First-principles data

formula  space group  case  functional  remark  result  experimental value
zircon-type yttrium arsenate  -  -  r²SCAN  -  hull distance 0.0 meV atom⁻¹; cohesive energy per atom 5.68 eV atom⁻¹; ρ 4.81 g/cc  density = 4.866 g/cm³ (chernovite, single crystal, calculated from X-ray cell)
BaDy2NiO5  No. 71  (011) facet, a half layer of Ba termination above O, from the bulk band edges  r2SCAN+U  4f levels left out  ionization potential (IP) 3.0 eV  -
Ba8Bi4F2O  No. 139  (101) facet, a half layer of BaO termination above Ba, from the bulk band edges  HSE  -  ionization potential (IP) 2.5 eV  -
CaInPd  No. 62  (101) facet, CaPd termination above Ca  r²SCAN  -  direction-averaged surface stress (tensile positive) 1.0 N/m  -